* Cd4SSe2Te (#160): Stillinger-Weber (force field) c44 26.91 GPa, Poisson's ratio (Hill) 0.266, polycrystalline longitudinal sound velocity 3.974 km s⁻¹, isotropic aggregate V_S 2.246 km s⁻¹, Debye temperature from elastic constants 243.8 K
* Sn8S3SeTe4 (#166): PET-OMat-S (machine-learned potential) c44 38.41 GPa, Poisson's ratio (Hill) 0.297, polycrystalline longitudinal sound velocity 3.561 km s⁻¹, isotropic aggregate V_S 1.912 km s⁻¹, Debye temperature from elastic constants 206.6 K